Computed values

## B19 TiPd (Pmma)
r2SCAN+D4 results
spin moment at the Ti site: 0.70 μB